DFT-PBEsol gives SiGe (space group P21/m) (biaxially strained by +1.2% in the (001) plane) (remark: doubtful) an electron effective mass m* of 0.15 m_0.